Calculated properties

Formula	Symmetry	Case	Theory	Remark	Result
LiSr4B3N6	Im-3m	Ba substituting for Sr, 1 in 16	DFT-r2SCAN	-	lattice constant a 7.473 Å; mean dopant-site bond length (CN = 6) 2.806 Å; relative change in volume per atom 1.137 %
HfWSi	Pnma	In substituting for Si, 1 in 8	DFT (LDA)	doubtful: it includes the strain energy of another functional's geometry	substitutional energy 2.7 eV
Mn$_5$V$_4$Nb	P4/mmm, tetragonal	-	DFT-r2SCAN	-	mean density of states in a window of roughly ±0.2 eV centred on E$_F$ 0.293 states/eV per atom
SnGe$_9$	I$\bar{4}$m2, tetragonal	$\mathrm{V_{Ge}}^{×}$ center (site 5 of 5), supercell size: 30 atoms, chemical potential limit: Ge-rich	DFT (LDA)	-	ΔE$_f$ 1.8 eV
Hg$_2$CdMgS$_4$	P$\bar{4}$m2, tetragonal	-	DFT-HSE06	-	ΔH$_{mix}$ relative to MgCd$_3$S$_4$ (P$\bar{4}$m2) and MgHg$_3$S$_4$ (P$\bar{4}$m2) 0.898 meV atom⁻¹
orthorhombic perovskite yttrium indium oxide	-	-	DFT-HSE06	-	calculated minimum vertical band gap 4.301 eV
ZnCd$_3$Ge$_2$Pb$_2$As$_8$	C2, monoclinic	-	DFT-r2SCAN	-	formation energy from the elements -0.1 eV/atom
Fe$_3$Ti$_2$Zr	P4/mmm, tetragonal	-	EAM (force field)	-	bulk modulus 140 GPa
AlPt$_2$CaSi	P4/nmm, tetragonal	$\mathrm{V_{Pt}}^{×}$ center (4-fold site), 30-atom simulation cell, with respect to the elemental phases	DFT-PBEsol	-	ΔE$_f$ 1.9 eV
Nb$_2$TaSi$_2$Ge$_4$	P1, triclinic	-	DFT-r2SCAN	-	bulk modulus 167 GPa
Ta$_4$HfSb$_4$	I4/m, tetragonal	-	DFT (LDA)	doubtful: it includes the strain energy of another functional's geometry	ΔH$_{mix}$ relative to Hf$_5$Sb$_4$ (I4/m) and Ta$_5$Sb$_4$ (I4/m) 43.38 meV atom⁻¹
SnZn$_4$Au$_3$Ba$_2$	C222, orthorhombic	$\mathrm{Sn_{Au}}^{×}$ center (4-fold site), supercell of 30 atoms	DFT-HSE06	-	mean density of states in a window of roughly ±0.4 eV centred on E$_F$ 0.388 states/eV per atom